When the aqueous Si(SiH3)(OH)2-H + OH⁻ reaction (Si-H cleavage, Si cluster model) (3 further explicit waters, etchant at 1 mol/L, associative path) is calculated with ωB97M-V/SMD//B3LYP-D4 (remark: this method missed its lab check), the complexation free energy at 25 °C (reactant complex minus separated reactants) is -10.0 kJ/mol, the free energy of the Si–O bond-forming transition state TS1 relative to the isolated reactants at 25 °C is 32.3 kJ/mol, the Gibbs free energy of the first intermediate (adduct) relative to the separated reactants at 25 °C is 9.7 kJ/mol, the ΔG of TS2 vs. separated reactants (Si–H cleavage, 25 °C) is 29.4 kJ/mol, the ΔG of the second intermediate vs. separated reactants (bond broken, new group bound to the center, 25 °C) is 4.0 kJ/mol and the G_rel of the 3rd TS (H transfer, T = 25 °C, zero at separated reactants) is 8.8 kJ/mol.
We ran ωB97M-V/SMD//B3LYP-D4 on the aqueous cleavage of the Si-Si bond of SiH2-SiH2 in the ring SiH2(SiH2)3 (a cluster model of amorphous silicon) by HF (3 further explicit waters, etchant at 1 mol/L, associative path) (remark: this method missed its lab check) and found that its complexation free energy at 25 °C (reactant complex minus separated reactants) is 29.3 kJ/mol, its Gibbs free energy of the first transition state (Si-F bond formation and 2 H transfers) relative to the separated reactants at 25 °C is 72.0 kJ/mol, its Gibbs free energy of the first intermediate (adduct) relative to the separated reactants at 25 °C is 68.3 kJ/mol, its Gibbs free energy of TS2 (Si–Si bond cleavage) relative to the separated reactants at 25 °C is 73.5 kJ/mol, its ΔG of the second intermediate vs. separated reactants (bond broken, new group bound to the center, 25 °C) is 57.3 kJ/mol and its ΔG‡ of TS3 (step with 2 H transfers) with respect to the separated reactants at 25 °C is 59.6 kJ/mol.
We ran ωB97M-V/C-PCM//B3LYP-D4 on the reaction of the OH⁻ ion with Si(SiH3)(SnH3)(OH)-H (a cluster model of SiGeSn) in water that breaks the Si-H bond (3 further explicit waters, etchant at 1 mol/L, associative path) (remark: this method missed its lab check) and found that its complexation free energy at 25 °C (reactant complex minus separated reactants) is -18.1 kJ/mol, its free energy of the Si–O bond-forming transition state TS1 relative to the isolated reactants at 25 °C is 28.3 kJ/mol, its Gibbs free energy of the first intermediate (adduct) relative to the separated reactants at 25 °C is 0.7 kJ/mol, its ΔG of TS2 vs. separated reactants (Si–H cleavage, 25 °C) is 26.7 kJ/mol, its ΔG of the second intermediate vs. separated reactants (bond broken, new group bound to the center, 25 °C) is 15.0 kJ/mol and its relative Gibbs energy of the post-reaction complex (25 °C, separated reactants as zero) is -87.8 kJ/mol.
When the aqueous oxidation of the Si-Ge bond of SiH(GeH3)2-GeH3 (a cluster model of SiGe) by peracetic acid (3 further explicit waters, etchant at 1 mol/L, multistep oxidation) is calculated with r²SCAN-D4/SMD//B3LYP-D4 (remark: this method missed its lab check), the complexation free energy at 25 °C (reactant complex minus separated reactants) is 23.4 kJ/mol, the Gibbs free energy of the first transition state (Si-O bond formation and 2 H transfers) relative to the separated reactants at 25 °C is 83.9 kJ/mol, the ΔG_IM relative to the sum of the isolated reactants (adduct intermediate, T = 25 °C) is 82.2 kJ/mol, the Gibbs energy of the second transition state relative to the separated reactants (Ge-O forms, Si-Ge breaks, O-O breaks and 2 H transfers, 25 °C) is 76.6 kJ/mol and the relative Gibbs energy of the post-reaction complex (25 °C, separated reactants as zero) is -375.9 kJ/mol.
When the cleavage of the Ge–Ge bond in the Ge cluster model GeH(OH)2-GeH3 by aqueous OH⁻ (3 further explicit waters, etchant at 1 mol/L, associative path) is calculated with LC-ωPBE-D3(BJ)/SMD//B3LYP-D4 (remark: this method missed its lab check), the complexation free energy at 25 °C (reactant complex minus separated reactants) is 22.9 kJ/mol, the free energy of the Ge–O bond-forming transition state TS1 relative to the isolated reactants at 25 °C is 40.6 kJ/mol, the Gibbs free energy of the first intermediate (adduct) relative to the separated reactants at 25 °C is 37.1 kJ/mol, the Gibbs free energy of TS2 (Ge–Ge bond cleavage) relative to the separated reactants at 25 °C is 84.4 kJ/mol, the ΔG of the second intermediate vs. separated reactants (bond broken, new group bound to the center, 25 °C) is 69.6 kJ/mol and the G_rel of the 3rd TS (H transfer, T = 25 °C, zero at separated reactants) is 86.5 kJ/mol.
We ran ωB97M-V/C-PCM//B3LYP-D4 on the aqueous scission of the yttrium–oxygen bond in YF2(H2O)-OY(OH)2(H2O) (a molecular model for Y2O3) by HF in the presence of H3O⁺ (3 further explicit waters, etchant at 1 mol/L, its parts already together, a path on which the metal first binds the new group) (remark: this method missed its lab check; includes the metal's uptake of water; the metal may hold too few waters; forms with a further bridge, which can be much lower, were left out) and found that its complexation free energy at 25 °C (reactant complex minus separated reactants) is -200.1 kJ/mol, its free energy of the Y–F bond-forming transition state TS1 relative to the isolated reactants at 25 °C is -190.3 kJ/mol, its Gibbs energy with respect to the infinitely separated reactants of the intermediate with the bond intact and a new group other than water coordinated to the metal at 25 °C is -268.5 kJ/mol, its ΔG of TS2 vs. separated reactants (Y–O cleavage, 25 °C) is -214.3 kJ/mol and its relative Gibbs energy of the post-reaction complex (25 °C, separated reactants as zero) is -211.9 kJ/mol.
We ran r²SCAN-D4/SMD//B3LYP-D4 on the aqueous cleavage of the Hf-O bond of Hf(OH)3-OAl(OH)2(H2O) (a cluster model of doped or mixed HfO2) by HF2⁻ (3 further explicit waters, etchant at 1 mol/L, a path on which the metal first binds the new group) (remark: this method missed its lab check; includes the metal's uptake of water; the metal may hold too few waters; forms with a further bridge, which can be much lower, were left out) and found that its complexation free energy at 25 °C (reactant complex minus separated reactants) is -73.9 kJ/mol, its free energy of the Hf–F bond-forming transition state TS1 relative to the isolated reactants at 25 °C is -37.7 kJ/mol, its ΔG(INT1) at 25 °C relative to separated reactants (scissile bond intact, incoming non-water ligand coordinated to the metal) is -114.2 kJ/mol, its Gibbs free energy of TS2 (Hf–F bond formation) relative to the separated reactants at 25 °C is -60.8 kJ/mol, its Gibbs energy of the 2nd intermediate with respect to the infinitely separated reactants at 25 °C (bond retained, new group other than water coordinated to the metal) is -139.7 kJ/mol and its ΔG(TS3, Hf–O cleavage) vs. separated reactants at 25 °C is -89.3 kJ/mol.
When the aqueous cleavage of the Si-O bond of SiF3-OSi(OH)3 (a cluster model of SiO2) by HF with HCl (3 further explicit waters, etchant at 1 mol/L, its parts already together, associative path) is calculated with ωB97M-V/C-PCM//B3LYP-D4 (remark: this method missed its lab check), the complexation free energy at 25 °C (reactant complex minus separated reactants) is 16.9 kJ/mol, the Gibbs free energy of the first transition state (Si-F bond formation and H transfer) relative to the separated reactants at 25 °C is 36.3 kJ/mol, the Gibbs free energy of the first intermediate (adduct) relative to the separated reactants at 25 °C is 27.1 kJ/mol, the G_rel of the second TS (H transfer and Si–O bond formation, 25 °C, zero at the isolated reactants) is 41.5 kJ/mol, the ΔG(separated reactants → adduct Int2) at 25 °C is 35.2 kJ/mol and the relative Gibbs energy of intermediate 3 (adduct, 25 °C, separated reactants = 0) is 25.6 kJ/mol.
We ran PBE0-D3(BJ)/SMD//B3LYP-D4 on the aqueous cleavage of the Si-C bond of Si(OH)3-CH2OH (a cluster model of a low-k film, as made or after a plasma) by F⁻ (3 further explicit waters, etchant at 1 mol/L, associative path) (remark: this method missed its lab check) and found that its complexation free energy at 25 °C (reactant complex minus separated reactants) is 6.3 kJ/mol, its free energy of the Si–F bond-forming transition state TS1 relative to the isolated reactants at 25 °C is 39.8 kJ/mol, its ΔG_IM relative to the sum of the isolated reactants (adduct intermediate, T = 25 °C) is 26.4 kJ/mol, its G_rel(TS2) at 25 °C (Si–C bond rupture and H transfer, separated reactants = 0) is 140.5 kJ/mol and its relative Gibbs energy of the post-reaction complex (25 °C, separated reactants as zero) is -87.6 kJ/mol.
When silicon nitride Si-N hydrolysis (aqueous, H2PO4⁻-assisted, cluster model Si(OH)3-NHSiH3) (3 further explicit waters, etchant at 1 mol/L, associative path) is calculated with ωB97M-V/SMD//B3LYP-D4 (remark: this method missed its lab check), the complexation free energy at 25 °C (reactant complex minus separated reactants) is 7.8 kJ/mol, the free energy of the Si–O bond-forming transition state TS1 relative to the isolated reactants at 25 °C is 55.3 kJ/mol, the Gibbs free energy of the first intermediate (adduct) relative to the separated reactants at 25 °C is 40.6 kJ/mol, the ΔG(separated reactants → adduct Int2) at 25 °C is 19.2 kJ/mol, the ΔG(TS3, Si–N cleavage) vs. separated reactants at 25 °C is 32.6 kJ/mol and the relative Gibbs energy of the post-reaction complex (25 °C, separated reactants as zero) is -22.3 kJ/mol.
When the aqueous cleavage of the Si-O bond of Si(CH2SiH3)(OH)2-OSiH3 (a cluster model of a low-k film or a silane's monolayer) by HF2⁻ (3 further explicit waters, etchant at 1 mol/L, associative path) is calculated with ωB97M-V/SMD//B3LYP-D4 (remark: this method missed its lab check), the complexation free energy at 25 °C (reactant complex minus separated reactants) is 9.9 kJ/mol, the Gibbs free energy of the first transition state (Si-F bond formation and H transfer) relative to the separated reactants at 25 °C is 60.5 kJ/mol, the Gibbs free energy of the first intermediate (adduct) relative to the separated reactants at 25 °C is 33.5 kJ/mol, the Gibbs energy ΔG at 25 °C of transition state 2 (3 hydrogen transfers) referenced to infinitely separated reactants is 78.1 kJ/mol, the ΔG(separated reactants → adduct Int2) at 25 °C is 40.3 kJ/mol and the Gibbs free energy of TS3 (Si-O bond cleavage and H transfer) relative to the separated reactants at 25 °C is 54.2 kJ/mol.
We ran PBE0-D3(BJ)/SMD//B3LYP-D4 on the aqueous cleavage of the Ge-H bond of Ge(GeH3)3-H (a cluster model of germanium) by OH⁻ (3 further explicit waters, etchant at 1 mol/L, direct path with no adduct) (remark: this method missed its lab check) and found that its complexation free energy at 25 °C (reactant complex minus separated reactants) is 29.4 kJ/mol, its Gibbs free energy of the intermediate (bond cleaved, new group on the central atom) relative to the separated reactants at 25 °C is 115.1 kJ/mol, its ΔG of TS2 vs. separated reactants (H transfer, 25 °C) is 119.3 kJ/mol and its relative Gibbs energy of the post-reaction complex (25 °C, separated reactants as zero) is 25.3 kJ/mol.